amorphous HfO2 between TiN(001) electrodes with 5.2 more O per nm², Hf atom (bonded to 7 O at 2.04 to 2.27 Å; bonded to the added O; 3.2 Å into the amorphous HfO2 from the electrode's outer plane) at interstitial O (1.5 Å into the amorphous HfO2 from the electrode's outer plane) in a stack
functional: r²SCAN ΔSCF
remark: atoms' shifts narrowly missed their lab check; one small model of the interface; the stack has a lower, rebuilt form; includes a wider rearrangement of the stack; atoms move off their sites; the oxide's binding energies are probably too high
Hf 4f binding-energy shift from gaseous HfF₄ (Fermi-level reference for the solid, vacuum-level reference for the gas): -9.06 eV